DFT results

Formula  Case  Theory  Remark  Result
N on O's site near the interface of Al2O3 on Al0.25Ga0.75N(0001)  1.0 Å into the amorphous Al2O3 from interface 1, the Ga face, (0001), of Al0.25Ga0.75N against Al2O3, at a site bonded to 2 Al + 1 Ga  DFT-r2SCAN  one site in one model; the glass itself may hold the carrier; a nearby site is lower; a lower state of another sort isn't counted; includes a wider rearrangement of the stack; not converged with the cell's size; the same calculation in HSE06 missed its lab check  transition level above valence band of Al0.25Ga0.75N (+3/+2) 0.11 eV
H_i near the SiO2/Al0.25Ga0.75N interfaces (polar faces of Al0.25Ga0.75N)  0.0 Å into the amorphous SiO2 from interface 2, the N face, (000-1), of Al0.25Ga0.75N against SiO2, bonded to 1 O at charge +1, bonded to 1 N at charge -1  TASK  one site in one model; a metastable level in HSE06; the H stays a proton, with its electrons on the stack's own atoms; its depth differs with its charge; the same calculation in HSE06 missed its lab check  transition level above valence band of Al0.25Ga0.75N (+1/0) 2.68 eV